Calculated properties

* Sr$_{2}$Bi$_{2}$NiMnGe$_{2}$O$_{12}$ in Cc: r2SCAN meta-GGA net spin moment 0.25 μ_B/atom